{"compound": "α-tin", "method": "vdW-DF3-opt1", "DOS within ~0.4 eV of EF [states/eV per atom]": 0.099}
{"compound": "1T-niobium disulfide", "system": "Pd_Nb, 1 in every 9 substituted", "method": "r²SCAN", "DOS within ~0.4 eV of EF [states/eV per atom]": 0.504}
{"compound": "monoclinic NbMo3As6", "space_group": "Cm, monoclinic", "system": "neutral Nb_Mo (next to 6 As, 3 Mo and 2 Nb), 30 atoms/cell", "method": "PBEsol", "DOS within ~0.4 eV of EF [states/eV per atom]": 0.423}
{"compound": "cubic ordered Hf0.75Zr0.25C", "space_group": "Pm-3m, cubic", "method": "r2SCAN+SOC", "DOS within ~0.4 eV of EF [states/eV per atom]": 0.122}
{"compound": "monoclinic La4IrO7", "space_group": "C2/m, monoclinic", "system": "Ba_La (8-fold site), 1 in every 12 substituted", "method": "vdW-DF-cx", "DOS within ~0.4 eV of EF [states/eV per atom]": 0.362}
{"compound": "AlB2-type MnB2", "space_group": "P6/mmm", "system": "Y substituting for Mn, 1 in 8", "method": "optB86b-vdW", "DOS within ~0.4 eV of EF [states/eV per atom]": 0.370, "spin polarization around the Fermi energy [%]": 4.10, "net spin magnetization integrated over the cell [Bohr magnetons]": 2.261, "largest local magnetic moment (spin contribution) [Bohr magnetons]": 2.591}
{"compound": "Zr10AlSnSb4", "space_group": "C2", "system": "neutral Sb interstitial, 32-atom cell", "method": "r²SCAN", "DOS within ~0.4 eV of EF [states/eV per atom]": 0.630}
{"compound": "rhombohedral InSb3SeTe5", "space_group": "R3m, rhombohedral", "system": "neutral Se_Sb (site 3 of 3), 40 atoms/cell", "method": "rev-vdW-DF2", "remark": "doubtful", "DOS within ~0.4 eV of EF [states/eV per atom]": 0.230}
{"compound": "SrAu8Ag3", "space_group": "Cm", "system": "Zn substituting for Ag (next to 3 Ag, 12 Au and 1 Sr), 1 in 9", "method": "optPBE-vdW", "DOS within ~0.4 eV of EF [states/eV per atom]": 0.261}
{"compound": "Pt2In3", "space_group": "P-3m1", "method": "r²SCAN", "DOS within ~0.4 eV of EF [states/eV per atom]": 0.224}
{"compound": "Ir", "space_group": "I4/mmm", "method": "rev-vdW-DF2", "DOS within ~0.4 eV of EF [states/eV per atom]": 0.979}
{"compound": "tetragonal ZrVN2", "space_group": "P4/mmm, tetragonal", "method": "AM05", "DOS within ~0.4 eV of EF [states/eV per atom]": 0.756, "spin polarization around the Fermi energy [%]": 38.52, "largest local magnetic moment (spin contribution) [Bohr magnetons]": 0.953}
{"compound": "orthorhombic SrMgCu10", "space_group": "Pmmm, orthorhombic", "method": "OFR2", "DOS within ~0.4 eV of EF [states/eV per atom]": 0.335}
{"compound": "AlB2-type chromium diboride", "space_group": "P6/mmm, hexagonal", "system": "P_B, 12.5% P-doped", "method": "optB88-vdW", "DOS within ~0.4 eV of EF [states/eV per atom]": 0.609, "spin polarization around the Fermi energy [%]": 38.61, "net spin magnetization integrated over the cell [Bohr magnetons]": 7.853, "largest local magnetic moment (spin contribution) [Bohr magnetons]": 1.981}
{"compound": "tetragonal Hf4CuSi", "space_group": "P4/mcc, tetragonal", "system": "neutral V_Si, 24 atoms/cell", "method": "r²SCAN", "DOS within ~0.4 eV of EF [states/eV per atom]": 0.973}
{"compound": "hexagonal MnCoGe", "space_group": "P63/mmc, hexagonal", "system": "Pb_Ge, 1 in every 12 substituted", "method": "rVV10", "DOS within ~0.4 eV of EF [states/eV per atom]": 0.817, "spin polarization around the Fermi energy [%]": -12.77, "net spin magnetization integrated over the cell [Bohr magnetons]": 33.81, "largest local magnetic moment (spin contribution) [Bohr magnetons]": 2.478}